SrZnOSe (P63mc) (temperature: 600, carriers: holes, doping: 19) was studied in r2SCAN's bands with HSE06's correction to the gap (without spin-orbit coupling), where its calculated band gap of the bands used equals 3.26 eV.